Computed values

| compound | case | method | remark | result |
|---|---|---|---|---|
| SiO₂ (amorphous, dried, strained and exposed Si, free OH: 1.4/nm²) | C atom (bonded to 2 H and 2 C; one of 2 alike) of intact adsorbed trimethyl(pyrrolidino)silane, areal coverage of 0.69 per square nanometer | PBEsol ΔSCF on r2SCAN+rVV10 geometries | not checked against measurements; one small patch, and a learned potential made the glass; the surface is metastable, as it has a lower form | core-level C 1s binding-energy shift (relative to C bonded to 2 H and 2 C in gaseous SiMe3(NC4H8)) 0.26 eV |
| a-HfO₂ (6.7 OH/nm²) | C atom (in CH3O3S; bonded to 3 H and S) of reacted MeSO3H (split into CH3O3S (on Hf) and H (on O)), areal coverage of 0.84 per square nanometer | HSE06 ΔSCF on r2SCAN+rVV10 geometries | not checked against measurements; one small patch, and a learned potential made the glass; other products may be lower | core-level C 1s binding-energy shift (relative to C bonded to 3 H and S in gaseous MeSO3H) -1.74 eV |